DFT results

PBE0 gives the neutral v_N defect (site 1 of 2) in β-trisilicon tetranitride [P6_3/m, no. 176] (calculated in a cell of 28 atoms) a theoretical HOMO-LUMO energy gap ΔEHL of 0.000 eV.
PBE gives the Pb_Bi defect (site 2 of 2) in Bi2FeAlO6 [R3, no. 146] (1-in-6 replacement) a theoretical HOMO-LUMO energy gap ΔEHL of 0.000 eV and a theoretical maximum bandgap in the neighbourhood of the Fermi energy of 0.314 eV.
PBE+D3(BJ) predicts that the Sb_S defect (site 1 of 3) in TiSnS3Se [P3m1, no. 156] (doped at 1 in 12, biaxially strained by +1.6% in the (0001) plane) has a theoretical HOMO-LUMO energy gap ΔEHL of 0.000 eV.
LDA gives ordered In0.75Ga0.25Se0.75S0.25 [P3m1, no. 156] a theoretical HOMO-LUMO energy gap ΔEHL of 0.157 eV and a theoretical maximum bandgap in the neighbourhood of the Fermi energy of 0.301 eV.
PBE predicts that the Se_As defect (next to 1 Al and 3 In) in ordered In0.4Ga0.2Al0.4As [Cm, no. 8] (1-in-15 replacement) has a theoretical HOMO-LUMO energy gap ΔEHL of 0.000 eV.
PBE predicts that AgCuIn2Se4 [I-4, no. 82] has a theoretical HOMO-LUMO energy gap ΔEHL of 0.000 eV.
RPBE predicts that the As_Sn defect in ordered Li2MgSi0.5Sn0.5 [Cmm2, no. 35] (1-in-4 replacement) has a theoretical HOMO-LUMO energy gap ΔEHL of 0.000 eV.
PBEsol gives Bi substituting for Se (site 1 of 2) in Zn3S2Se [P3m1] (1 in 8) (remark: doubtful: the moment doesn't fit the electron count, so bands are partly filled on this k-mesh) a theoretical HOMO-LUMO energy gap ΔEHL of 0.000 eV.